First-principles data

Compound & Space group & Case & Method & Result \\
\hline
cubic In1 Se4 Ta4 Te4(001) & #216 & slab thickness = 11.2 Å & GGA-PBEsol & average DOS within approximately ±0.2 eV of the Fermi level 0.385 states/eV per atom \\
tetragonal Al1 Mn2 Zn1(110) & #123 & slab thickness = 3.9 Å & GGA-PBE & average DOS within approximately ±0.2 eV of the Fermi level 0.899 states/eV per atom; spin polarization near E$_F$ -53.47 %; largest atomic spin magnetic moment 3.441 μ_B \\